DFT results

an adatom of F on free-standing monolayer WS2 (2H) under 2% biaxial tension / r²SCAN+rVV10 (remark: not checked against measurements) / binding energy of the free neutral atom to the sheet (positive if bound) 1.34 eV
Al adatom on freestanding monolayer β-antimonene / r²SCAN+rVV10 (remark: depends on the cell's size; not checked against measurements) / binding energy of the free neutral atom to the sheet (positive if bound) 2.44 eV
adatom of N on free-standing monolayer ZrNCl (β) / r²SCAN+rVV10 (remark: the same atoms are lower as another defect; not checked against measurements) / binding energy of the free neutral atom to the sheet (positive if bound) -0.08 eV